Computed values

According to r²SCAN, V_Hf-mediated Nb_Hf diffusion in polar orthorhombic hafnium oxide (q = -3) (remark: The r2SCAN search in the smaller supercell gave a path whose top lies 0.3 eV above this path's highest saddle in that same cell) has an energy barrier for migration along [0 0 1] of 2.63 eV, a highest saddle-point energy for solute jumps of 2.63 eV, a two-dimensional migration barrier ΔE_m in the (0 1 0) plane (upper limit) of 2.87 eV and a migration barrier ΔE_m in all three dimensions (upper limit) of 4.51 eV.
According to r²SCAN, a dilute solid solution of aluminum in Mo (molybdenum) (remark: it replaces Mo) has a solution energy referenced to the solute's elemental chemical potential of -0.69 eV, a solution energy referenced to the solute chemical potential at saturation of 0.33 eV, a volume change of -1.5 Å³ per solute atom and a strongest solute–vacancy binding energy among neighboring sites of 0.03 eV.
According to r²SCAN, the (111) surface of Y3InN (Pm-3m) (ending in Y3In over N) has a WF of 3.6 eV.
According to r²SCAN+rVV10 with HSE06 band edges, Ga_Ge in Ge8SSe7 (#2) (site 2i at 0.35 0.46 0.12, in the growth that favours it most) has a defect formation energy with E_F halfway between the VBM and CBM of 0.92 eV.
According to r²SCAN+rVV10 with HSE06 band edges, V_P in NaP15 (#2) (site 2i at 0.11 0.91 0.35) (remark: further charges may be stable) has a ZPL (h⁺ capture at q = 0) of 1.28 eV, a reorganisation energy λ for hole capture by a centre of charge 0 of 0.83 eV, a ⟨ħω⟩ (h⁺ capture, initial q = 0) of 19 meV, a lower bound on the Huang–Rhys factor S for hole capture in charge state 0 of 43.7 and a classical barrier ΔE_b for non-radiative hole capture in the 0 charge state of 0.06 eV.
According to r²SCAN, the (010) face of DyTaO4 (dysprosium tantalate) (#13) (outermost layer 2 O, subsurface Dy) (remark: 4f levels left out) has a theoretical surface gap of 4.57 eV.
At the r²SCAN+rVV10 with HSE06 band edges level, V_Ge in BaGeS4Sr (#11) (in the growth that favours it most) (remark: By its imaginary polar vibration the perfect crystal would distort at 0 K, and these numbers are for the undistorted form) shows a formation energy at the VBM for charge state -4 of 9.53 eV.
At the r²SCAN+rVV10 with HSE06 band edges level, Se_i in CdSe2Zn (#115) shows a ZPL position for electron capture by a center of charge +1 of 1.56 eV, a reorganization energy for electron capture by the q = +1 defect of 0.24 eV, a mean energy of the phonons coupled to electron capture by a center of charge +1 of 23 meV, a Huang–Rhys factor (lower bound) for electron capture in the +1 charge state of 10.2, a classical activation energy for non-radiative electron capture by a centre of charge +1 of 1.83 eV and an E_em (radiative e⁻ capture, initial charge +1) of 1.32 eV.
According to r²SCAN, the (210) face of orthorhombic Gd2O5Ti (outermost layer 3 O, subsurface O, from the bulk band edges) has an IP of 6.4 eV.
According to r²SCAN, the (001) face of La2O2(SO4) (lanthanum oxysulfate) (#15) (outermost layer La, subsurface O, from the bulk band edges) has an IP of 5.3 eV.
According to r²SCAN, the (110) face of C3La2Ni5 (#127) (outermost layer C, subsurface La2C2) has a WF of 2.7 eV.
According to r²SCAN, V_Ni^{0} in D024 Ni3Ti (site 6g at 0.5 0 0, Ni-rich) has a defect formation enthalpy ΔH_f of 1.9 eV.